DFT results

Calculations on LiSe in Immm, No. 71 with r²SCAN+D3(BJ) yield a calculated band-gap energy of 0.00 eV.
With GGA-PBEsol, we obtain for ZrTi2Pd in P4/mmm a bulk elastic modulus of 130 GPa.
With GGA-PBEsol, we obtain for CsRbPb2Cl6 in Pmn2_1, No. 31 (on the lattice of CsRbPb2Br6) an average nearest-neighbour interatomic distance of 2.977 angstrom and an average Cl-site bond length (first coordination sphere) of 2.926 angstrom.
Calculations on RuO2 in P42/mnm (-1.5% biaxial strain in the (001) plane) with PET-OMat-S (machine-learned potential) (remark: without LO-TO splitting) yield a maximum zone-center phonon frequency (no LO-TO splitting) of 716 cm-1. As measured, unstrained RuO2 (rutile, P42/mnm) has a highest zone-centre phonon of 716 cm⁻¹ (single crystal, B2g, highest of Raman-active modes only, Raman scattering).